Compound & Space group & Theory & Remark & Result \\
\hline
tetragonal CrIr6Nb & P4/mmm & EV93 & - & spectral reflectance at 589 nm 63.72 %; index of refraction at 589 nm 4.785; extinction coefficient k at 589 nm 4.391; index of refraction at 193 nm 1.037; extinction coefficient k at 193 nm 2.198 \\
monoclinic PbS6SnSr4 & C2/m & r2SCAN & doubtful: two programs disagree under PBEsol & spectral reflectance at 589 nm 31.70 %; index of refraction at 589 nm 3.568; extinction coefficient k at 589 nm 0.172 \\